GGA-PBE predicts that Cu2SbBr (space group P3m1) has a theoretical electronic band gap of 0.00 eV.
GW (G₀W₀@PBE) predicts that ZrSiO4 (space group No. 65) has a theoretical electronic band gap of 3.10 eV. As measured, ZrSiO4 (body-centred tetragonal, I41/amd) has a band gap of 6.5 eV (approximate).
LDA+SOC predicts that a freestanding sheet of PtS has a theoretical electronic band gap of 0.00 eV.
LDA gives Fe (space group Im-3m) (spins ferromagnetic) a theoretical electronic band gap of 0.00 eV. Experimentally, Fe (Im-3m) has a band gap of 0 eV (a metal, no gap).
GGA-PBEsol gives RuPtNi6 (space group No. 25) a theoretical electronic band gap of 0.00 eV.
PBE+D3(BJ) gives WTiSSe3 (space group No. 156) (under biaxial strain of -3% in the (0001) plane) a theoretical electronic band gap of 0.00 eV.
RPBE+D3 gives ordered Mg0.5Zn0.5SnO3 (space group No. 146) (under biaxial strain of +1.5% in the (0001) plane) a theoretical electronic band gap of 1.95 eV.
r²SCAN predicts that Cs2ZnBr4 (space group No. 62) (uniaxial [010] strain of +1%) has a theoretical electronic band gap of 4.57 eV.
GGA-PBE gives ZrPtSi (space group F-43m) (-1% biaxial strain in the (001) plane) a theoretical electronic band gap of 1.28 eV.
GW (G₀W₀@PBEsol) predicts that ordered Mg0.5Zn0.5O (space group No. 166) (uniaxial [0001] strain of -3%) has a theoretical electronic band gap of 4.74 eV. In experiments on Mg0.5Zn0.5O (alloy), the band gap is 4.5 eV (film).
GGA-PBE predicts that Cu2CdTiTe4 (space group I-42m) (-1% uniaxial strain along [110]) has a theoretical electronic band gap of 0.28 eV.
r²SCAN gives Nb2C (space group P-3m1) (-1% biaxial strain in the (0001) plane) a theoretical electronic band gap of 0.00 eV. Experiment gives unstrained NbC0.5 (alloy, orthorhombic) a band gap of 0 eV (a metal, no gap).
PBE+D3(BJ)+U predicts that MgSnO2 (space group No. 25) has a theoretical electronic band gap of 1.32 eV.
LDA gives ordered In0.2Al0.8As0.8Sb0.2 (space group No. 44) (uniaxial [100] strain of -1.2%) a theoretical electronic band gap of 0.88 eV.
GFN1-xTB (tight binding) predicts that 8H-SiC (uniaxial [11-20] strain of +1.5%) has a theoretical electronic band gap of 2.08 eV. When unstrained SiC (8H, P63mc) is measured, the band gap is 2.86 eV (indirect, exciton gap).
LDA predicts that HfCl4 (space group P2/c) has a theoretical electronic band gap of 3.53 eV.
GW (G₀W₀@PBE) gives ordered ScGa0.5Al0.5O3 (space group No. 146) a theoretical electronic band gap of 6.82 eV.
GGA-PBE gives ordered Sn1.5Ge2.5C (space group No. 44) (under biaxial strain of +3% in the (001) plane) a theoretical electronic band gap of 0.00 eV.
GGA-PBE predicts that Fe2CoNiB4 (space group No. 6) (+2% equibiaxial strain in (001), other strain components zero) has a theoretical electronic band gap of 0.00 eV.
HSE06@PBE predicts that HfGeO4 (space group No. 115) has a theoretical electronic band gap of 2.59 eV.
GGA-PBEsol predicts that TlSbS3 (space group Pnma) has a theoretical electronic band gap of 0.00 eV.
HSE06@PBE gives GaAl2P3 (space group P3m1) (-1% biaxial strain in the (11-20) plane) a theoretical electronic band gap of 2.14 eV.
GGA-PBE gives TiNi2AuZn2 (space group No. 99) (under biaxial strain of -2.4% in the (100) plane) a theoretical electronic band gap of 0.00 eV.
TPSS gives Al a theoretical electronic band gap of 0.00 eV. As measured, it has a band gap of 0 eV (a metal, no gap).